First-principles data

wolframite InTaO4, substitutional Hg impurity at the In site (Hg(In)), 1 out of 8; DFT-HSE06; cell length a 4.850 Å; cell length b 5.829 Å; unit-cell parameter c 5.165 Å; average distance from the impurity site to the 6 nearest atoms 2.235 Å; volume change per atom 0.819 %